Calculated properties

BaMoRuAs<sub>2</sub> in I-4m2 by PBEsol+DMFT -> calculated bandgap energy 0.00 eV